Simulation summary

Q: What does r2SCAN on r2SCAN+rVV10 geometries give for a surface O atom (bonded to H and Si, and to Ga of the adsorbate; 3.4 Å below the adsorbate-free surface's top heavy atom) beside intact adsorbed GaMe3 on (101) face of alpha-cristobalite SiO₂ with 2.4 O-bound trimethylsilyl groups and 2.4 OH groups per square nanometre (coverage 0.61 per nm²) (remark: one of several forms of this termination)?
A: The Bader charge of O (ground state) is -1.47 e and the Bader charge of O (with the core hole, counting its charge) is -1.02 e.

Q: What does r2SCAN give for interstitial oxygen at a coherent (111) twin boundary in Ir [Fm3̄m]?
A: The Bader charge of O (on the lowest site in the fault) is -0.95 e, the distance from O to its nearest atom (on the lowest site in the fault) is 1.945 Å, the Bader charge of O (far from the fault) is -0.95 e, the distance from O to its nearest atom (far from the fault) is 1.945 Å and the relaxation volume (far from the fault) is 11.4 Å³.

Q: What does r2SCAN give for a V_Zr center in ZrHfO₄ [Pc] (polar orthorhombic phase, Hf and Zr in alternate (001) planes, charge -2, atom: O with 1 O at 1.49 Å, 1 Zr at 2.13 Å and 2 Hf at 2.22 to 2.80 Å, 2.1 Å from the defect)?
A: The Bader charge of O (ground state) is -0.77 e and the change in the Bader charge of O (from the perfect crystal) is 0.55 e.

Q: What does r2SCAN give for a Se_O center in ZnGaInO₄ [P2/m] (Ga and Zn ordered in rows, charge 0, on the O site with 1 Ga at 1.94 Å and 3 In at 2.21 to 2.23 Å)?
A: The Bader charge of O (one atom 4.2 Å from the defect's centre) is -1.31 e, the Bader charge of O (one atom 4.6 Å from the defect's centre) is -1.30 e, the Bader charge of O (one atom 5.2 Å from the defect's centre) is -1.30 e and the Bader charge of O (mean over 3 atoms 5.3 Å from the defect's centre) is -1.30 e.

Task: estimate the r2SCAN result for a Nᵢ center in B4 ZnO (charge +3) (remark: metastable, as the same atoms form a lower defect).
Answer: Bader charge of O (mean over 2 atoms 1.3 Å from the defect's centre) -0.70 e, Bader charge of O (one atom 2.5 Å from the defect's centre) -1.24 e, Bader charge of Zn (mean over 3 atoms 2.6 Å from the defect's centre) 1.26 e, Bader charge of O (one atom 2.6 Å from the defect's centre) -1.24 e, Bader charge of Zn (one atom 2.7 Å from the defect's centre) 1.31 e and Bader charge of Zn (mean over 2 atoms 2.8 Å from the defect's centre) 1.26 e

Q: What does r2SCAN on r2SCAN+rVV10 geometries give for a surface O atom (bonded to H and 2 Hf, and to Mo of the adsorbate; donating an H bond to O; 1.3 Å below the adsorbate-free surface's top heavy atom) beside the adsorbed product of the step N-H* + MoO2Cl2 → N-MoO2Cl* + HCl on aminated monoclinic HfO2(001), with 3.8 bridging NH2 and 3.8 bridging OH per nm² (coverage 0.95 per nm²) (remark: the surface is metastable, as it has a lower form; the product may have lower forms)?
A: The Bader charge of O (ground state) is -1.31 e and the Bader charge of O (with the core hole, counting its charge) is -1.07 e.

Task: estimate the r2SCAN result for S on O's site next to interstitial Ga in beta-Ga2O3 [C2/m] (charge +1, on the Ga site with 6 O at 1.94 to 2.08 Å and the O site with 3 Ga at 1.84 to 1.94 Å).
Answer: Bader charge of O (one atom 3.1 Å from the defect's centre) -1.29 e, Bader charge of O (one atom 4.1 Å from the defect's centre) -1.31 e, Bader charge of Ga (one atom 4.3 Å from the defect's centre) 1.92 e, Bader charge of Ga (mean over 3 atoms 4.4 Å from the defect's centre) 1.90 e, Bader charge of O (one atom 5.2 Å from the defect's centre) -1.30 e and Bader charge of Ga (one atom 5.7 Å from the defect's centre) 1.99 e

Q: What does r2SCAN on r2SCAN+rVV10 geometries give for a surface O atom (bonded to 3 Zr, and to Zr of the adsorbate; 0.5 Å below the adsorbate-free surface's top heavy atom; one of 2 alike) beside reacted Zr(NMe2)4 (split into C6H18N3Zr (on O and Zr) and C2H6N (on Zr)) on clean monoclinic ZrO₂(1̄11) surface (coverage 0.75 per nm²) (remark: other products may be lower)?
A: The Bader charge of O (ground state) is -1.36 e and the Bader charge of O (with the core hole, counting its charge) is -0.84 e.

Q: What does r2SCAN give for the Hᵢ–V_La pair in hexagonal La₂O₃ [P3̄m1] (charge -2)?
A: The Bader charge of O (one atom 1.5 Å from the defect's centre) is -1.39 e, the Bader charge of O (mean over 2 atoms 2.7 Å from the defect's centre) is -1.34 e, the Bader charge of O (one atom 2.9 Å from the defect's centre) is -1.42 e, the Bader charge of O (one atom 3.0 Å from the defect's centre) is -1.42 e, the Bader charge of O (one atom 3.2 Å from the defect's centre) is -1.37 e and the Bader charge of La (mean over 3 atoms 3.5 Å from the defect's centre) is 2.09 e.

Q: What does r2SCAN on r2SCAN+rVV10 geometries give for a surface O atom (bonded to H and 2 Al, and to Ga of the adsorbate; donating 2 H bonds to O; 0.2 Å above the adsorbate-free surface's top heavy atom) beside intact adsorbed GaCl3 on hydroxylated α-Al₂O₃(0001) termination with 15.3 μ-OH/nm² (coverage 0.73 per nm²)?
A: The Bader charge of O (ground state) is -1.43 e and the Bader charge of O (with the core hole, counting its charge) is -1.08 e.

Task: estimate the r2SCAN result for an O atom (bonded to 2 Hf at 1.97 to 2.10 Å and 1 Ti at 2.08 Å; 3.0 Å from the defect's centre; 2.0 Å into the monoclinic HfO2(010) from the electrode's outer plane) at interstitial F (2.0 Å into the monoclinic HfO2(010) from the electrode's outer plane) in a stack of TiN(001)/monoclinic HfO₂(010)/TiN(001) capacitor (remark: one small model of the interface; the stack has a lower, rebuilt form; includes a wider rearrangement of the stack; atoms move off their sites).
Answer: Bader charge of O (ground state) -1.32 e and gain of electrons on the atom with a core hole (in the bands within about 1 eV of the Fermi level) -0.01

Q: What does r2SCAN give for interstitial F next to interstitial O in diamond-cubic Ge [Fd-3m] (at the measured lattice, charge +1, atom: O with 2 Ge at 1.78 to 1.83 Å, part of the defect)?
A: The Bader charge of O (ground state) is -1.19 e.